Calculated properties

* Al5As6BiIn2 (R3m): r2SCAN meta-GGA ρ 4.760 g/cm^3, mean NN distance 2.511 Å, lattice constant a 4.141 Å, cell parameter along the c axis 72.08 Å, average distance from the Bi site to its 4 nearest neighbors 2.769 Å
* strontium calcium molybdenum nitride (SrCa2MoN4) (Pmn21): HSE06 hybrid DFT ρ 3.804 g/cm^3, mean NN distance 2.031 Å, lattice constant a 7.764 Å, lattice parameter b 6.484 Å, cell parameter along the c axis 5.545 Å, average distance from the Mo site to its 4 nearest neighbors 1.861 Å
* Ag2CuFeO8P2 (P-4): DFT (PBEsol) ρ 4.748 g/cm^3, mean NN distance 1.726 Å, lattice constant a 5.495 Å, average distance from the P site to its 4 nearest neighbors 1.555 Å
* sodium chloride (NaCl3) (R-3m), -0.5% uniaxial strain along [1-100]: DFT (PBEsol) ρ 1.841 g/cm^3, mean NN distance 2.409 Å, minimum first-shell coordination distance d_min of Cl 2.274 Å, maximum distance from Cl to its first-shell neighbors 2.274 Å, mean transverse normal strain 0.217 %
* zirconium iridium germanide (Zr4Ir7Ge6) (Im-3m): r2SCAN meta-GGA ρ 12.97 g/cm^3, mean NN distance 2.632 Å, lattice constant a 8.191 Å, first-shell ⟨d⟩ at the Ir site 2.555 Å
* CoRu2 intermetallic (Cmcm): DFT (PBEsol) ρ 11.75 g/cm^3, mean NN distance 2.567 Å, lattice constant a 3.665 Å, lattice parameter b 10.99 Å, cell parameter along the c axis 3.663 Å, average distance from the Ru site to its 12 nearest neighbors 2.593 Å
* Mg6SnAl intermetallic (P4/mmm): r2SCAN meta-GGA ρ 2.841 g/cm^3, mean NN distance 3.074 Å, lattice constant a 4.406 Å, cell parameter along the c axis 8.775 Å, average distance from the Sn site to its 12 nearest neighbors 3.145 Å
* GeO (P4/nmm): r2SCAN+rVV10 ρ 5.251 g/cm^3, mean NN distance 1.903 Å, lattice constant a 3.170 Å, cell parameter along the c axis 5.579 Å, average distance from the O site to its 6 nearest neighbors 2.290 Å
* hafnium nickel arsenide (HfNi5As) (P4/mmm): r2SCAN meta-GGA ρ 10.06 g/cm^3, mean NN distance 2.420 Å, lattice constant a 3.714 Å, cell parameter along the c axis 6.546 Å, average distance from the Hf site to its 12 nearest neighbors 2.623 Å
* As4SiSnZn2 (Ama2): r2SCAN meta-GGA ρ 5.093 g/cm^3, mean NN distance 2.410 Å, lattice constant a 8.107 Å, lattice parameter b 8.099 Å, cell parameter along the c axis 11.46 Å, average distance from the Si site to its 4 nearest neighbors 2.439 Å
* HfPtSe4 (P1), Cm order with 33% unlike pairs: rev-vdW-DF2 ρ 7.928 g/cm^3, mean NN distance 2.583 Å
* W4Cr3ReSn4 (Amm2): r2SCAN meta-GGA ρ 12.37 g/cm^3, mean NN distance 2.662 Å, lattice constant a 4.404 Å, lattice parameter b 4.404 Å, cell parameter along the c axis 21.49 Å, average distance from the Cr site to its 13 nearest neighbors 2.847 Å